FeMnB in C2/m, #12 was studied in the RPA on formation and cohesion (on r2SCAN's orbitals), where its RPA cohesive energy equals 4.32 eV atom⁻¹.